MeSO3H adsorbed on α-cristobalite SiO2(101) with 4.9 single silanols per nm², intact molecule, surface coverage 0.61 nm^-2
functional: ωB97M-V//r2SCAN+rVV10
remark: the same calculation in r2SCAN+rVV10 missed its lab check
energy of adsorption, negative when adsorption is favorable: -0.97 eV